First-principles data

crystal  system  method  remark  average phonon-defect relaxation rate 1/τ at 2 THz, force-constant change only [ns⁻¹]  average phonon-defect relaxation rate 1/τ at 3 THz, force-constant change only [ns⁻¹]  average phonon-defect relaxation rate 1/τ at 4 THz, force-constant change only [ns⁻¹]  average phonon-defect relaxation rate 1/τ at 6 THz, force-constant change only [ns⁻¹]  average phonon-defect relaxation rate 1/τ at 8 THz, force-constant change only [ns⁻¹]  average phonon-defect relaxation rate 1/τ at 12 THz, force-constant change only [ns⁻¹]
4H-carborundum  Li_{i} defect, 4H host, 1×10²⁰ defects per cm³ in charge state +1, scattering by free electrons and holes omitted  HSE06 (partly with r2SCAN force constants) + T-matrix and Boltzmann transport  the same calculation in r2SCAN missed its lab check on dopants that give free carriers; the defect's scattering is probably a little low  0.034  0.17  0.52  2.8  16  59